aqueous cleavage of the Si-Si bond of SiF-Si across the dimer of a nine-atom cage cut from Si(100) and capped with H (a cluster model of silicon) by water, 3 further explicit waters, in pure water, associative path by LC-ωPBE-D3(BJ)/SMD//B3LYP-D4 (remark: this method missed its lab check) -> Gibbs energy barrier at 25 °C (largest rise from the reactants or any minimum reached first) 82.4 kJ/mol, log10 of the Eyring rate per bond in s⁻¹ (25 °C, in pure water) -1.6
aqueous Sn-O scission with H$_3$PO$_4$ as the etching species (Sn(OH)$_3$-OSn(OH)$_3$ cluster for SnO$_2$), no further explicit waters, etchant at 1 mol/L, an alternative to the lowest path found, a path on which the metal first binds the new group by ωB97M-V/C-PCM//B3LYP-D4 (remark: this method missed its lab check; the metal has fewer neighbors than in many solids, so may react far more easily than its film; the metal may hold too few waters; ωB97M-V's barriers on metals are below measured ones; forms with a further bridge, which can be much lower, were left out) -> Gibbs energy barrier at 25 °C (largest rise from the reactants or any minimum reached first) 67.3 kJ/mol
aqueous Ge–Ge hydrolysis of the germanium model cluster Ge(GeH$_3$)(OH)$_2$–GeH$_3$, no further explicit waters, etchant at 1 mol/L, an alternative to the lowest path found, direct path with no adduct by LC-ωPBE-D3(BJ)/SMD//B3LYP-D4 (remark: this method missed its lab check; ωB97M-V's barriers for Ge and SiGe are far above those from measured etch rates) -> Gibbs energy barrier at 25 °C (largest rise from the reactants or any minimum reached first) 189.2 kJ/mol
the aqueous cleavage of the Si-N bond of Si(NHSiH3)2(NH2)-NHSiH3 (a cluster model of silicon nitride) by water (helped by H3PO4), 3 further explicit waters, etchant at 1 mol/L, associative path by ωB97M-V/C-PCM//B3LYP-D4 (remark: this method missed its lab check; another of the molecules may react from a side branch more easily; ωB97M-V's Si-N barriers are far below those from measured etch rates) -> Gibbs energy barrier at 25 °C (largest rise from the reactants or any minimum reached first) 43.2 kJ/mol, log10 of the Eyring rate per bond in s⁻¹ (25 °C, 1 mol/L of etchant) 5.2
aqueous cleavage of the Si-P bond of SiH2(OH)-PH2 (a cluster model of phosphorus-doped silicon) by HF with H3O⁺, 3 further explicit waters, etchant at 1 mol/L, its parts already together, associative path by PBE0-D3(BJ)/SMD//B3LYP-D4 (remark: this method missed its lab check) -> Gibbs energy barrier at 25 °C (largest rise from the reactants or any minimum reached first) 51.0 kJ/mol, log10 of the Eyring rate per bond in s⁻¹ (25 °C, 1 mol/L of preassociated etchant) 3.9
silicon nitride wet-etch step in which aqueous HF with HCl breaks the Si-N bond of the model cluster Si(NH$_2$)(OH)$_2$-NH$_2$, 3 further explicit waters, etchant at 1 mol/L, its parts already together, associative path by LC-ωPBE-D3(BJ)/SMD//B3LYP-D4 (remark: this method missed its lab check; ωB97M-V's Si-N barriers are far below those from measured etch rates) -> Gibbs energy barrier at 25 °C (largest rise from the reactants or any minimum reached first) 45.3 kJ/mol, log10 of the Eyring rate per bond in s⁻¹ (25 °C, 1 mol/L of preassociated etchant) 4.9
aqueous cleavage of the Si-Si bond of SiH$_3$-SiH$_3$ (a cluster model of silicon) by F⁻, no further explicit waters, etchant at 1 mol/L, associative path by PBE0-D3(BJ)/SMD//B3LYP-D4 (remark: this method missed its lab check; rough, as its top isn't a saddle; with so few waters the barrier may be far off) -> Gibbs energy barrier at 25 °C (largest rise from the reactants or any minimum reached first) 45.5 kJ/mol, log10 of the Eyring rate per bond in s⁻¹ (25 °C, 1 mol/L of etchant) 4.8
reaction of the OH⁻ anion with Si(OH)$_3$–N(CH$_3$)SiH$_3$ (model compound for SiCN) that cleaves the Si–N linkage in water, 3 further explicit waters, etchant at 1 mol/L, associative path by ωB97M-V/SMD//B3LYP-D4 (remark: this method missed its lab check; ωB97M-V's Si-N barriers are far below those from measured etch rates) -> Gibbs energy barrier at 25 °C (largest rise from the reactants or any minimum reached first) 58.5 kJ/mol, log10 of the Eyring rate per bond in s⁻¹ (25 °C, 1 mol/L of etchant) 2.5, log10 of the second-order Eyring rate constant per bond in L mol⁻¹ s⁻¹ (25 °C, dilute limit) 4.9